{"formula": "BaIn₂Te₄ (1 0 0) surface", "sg": "I422", "case": "d_slab = 12.7 Å", "xc": "HSE06", "surface energy per unit area [J/m2]": 0.16}
{"formula": "In2GaN3", "sg": "P-3m1", "case": "(11-20) surface, 9.6 Å film", "xc": "r²SCAN", "average nearest-neighbor distance [Å]": 2.084, "separation of the film's two opposite outermost atomic planes [Å]": 8.385, "shortest interatomic distance [Å]": 1.901}
{"formula": "Y₂Hf₄C₃N₃", "sg": "P2/m", "xc": "HSE06", "calculated energy gap [eV]": 0.00}
{"formula": "Zr₆MoAg (1 0 0) surface", "sg": "C2/m", "case": "d_slab = 9.3 Å", "xc": "PET-OMat-S (machine-learned potential)", "surface energy per unit area [J/m2]": 1.41}
{"formula": "ZrH₂S₂", "sg": "C2/m", "xc": "PET-OMAD-S+D3(BJ) (machine-learned potential)", "incompressibility [GPa]": 20}
{"formula": "Ta₄WRu₃", "sg": "I4/mmm", "case": "niobium replacing tantalum (Nb(Ta)), 1 out of 16", "xc": "SCAN+rVV10", "mean density of states in a window of roughly ±0.4 eV centred on EF [states/eV per atom]": 0.805}
{"formula": "HfZr₂S₃Se₃", "sg": "R3", "case": "two-dimensional (2D) nanosheet, 1-layer", "xc": "r²SCAN+rVV10", "remark": "doubtful", "ionization energy [eV]": 6.21}
{"formula": "AgSn", "sg": "I4/m", "case": "(101) surface, 8.9 Å film", "xc": "PBEsol", "mean density of states in a window of roughly ±0.2 eV centred on EF [states/eV per atom]": 0.409}
{"formula": "Ti₅NbMo₄Co₂", "sg": "I4/mmm", "xc": "PBEsol", "magnetization M [μB/atom]": 0.05}
{"formula": "In4P2AsSb", "sg": "Pmm2", "case": "Bi substituting for P (site 3 of 3), 1 in 8", "xc": "optB88-vdW", "remark": "doubtful: it includes the strain energy of another functional's geometry", "substitutional energy [eV]": 0.54}
{"formula": "Ta₈Pt (0 0 1) surface", "sg": "Fmmm", "case": "d_slab = 20.5 Å", "xc": "HSE03", "remark": "doubtful: it includes the strain energy of another functional's geometry", "surface energy per unit area [J/m2]": 2.99}
{"formula": "TiNbSi₄", "sg": "C2/m", "xc": "r²SCAN", "unit-cell edge length a [Å]": 13.79, "b lattice parameter [Å]": 3.530, "cell length c [Å]": 7.179, "ρ [g/cm^3]": 4.810, "average nearest-neighbor distance [Å]": 2.492, "angle between the a and c axes of the conventional cell [deg]": 90.08}
{"formula": "Pt2Si", "sg": "P31m", "case": "Cr substituting for Si (site 1 of 2), 1 in 9", "xc": "PBEsol", "mean density of states in a window of roughly ±0.4 eV centred on EF [states/eV per atom]": 0.378, "near-EF spin polarization [%]": 39.60, "total magnetization of the cell [Bohr magnetons]": 2.239, "highest spin moment of any atom [Bohr magnetons]": 2.262}
{"formula": "Hf3VSe6Te2", "sg": "Pm", "xc": "r²SCAN+D3(BJ)", "mean density of states in a window of roughly ±0.4 eV centred on EF [states/eV per atom]": 0.323, "near-EF spin polarization [%]": 52.87, "highest spin moment of any atom [Bohr magnetons]": 1.657}
{"formula": "BaGe₇As₆P₆", "sg": "P1̄", "xc": "SCAN+rVV10", "remark": "doubtful: it includes the strain energy of another functional's geometry", "formation energy referenced to the R3̄ phases of BaGe₇P₁₂ and BaGe₇As₁₂ [meV/atom]": 13.71}
{"formula": "CuFeI4", "sg": "C2", "case": "neutral I vacancy (site 2 of 2), 36-atom cell, from the pure elements", "xc": "BEEF-vdW", "remark": "doubtful: it includes the strain energy of another functional's geometry", "defect formation enthalpy ΔHf [eV]": 1.46}